{"formula": "MnNH·NH3", "sg": "P21/c", "xc": "r²SCAN+U+rVV10", "maximum magnetic moment on an individual atom [μB]": 3.87, "net magnetization [T]": 0.00, "E(lowest non-FM order) − E(FM) [meV per magnetic atom]": -429}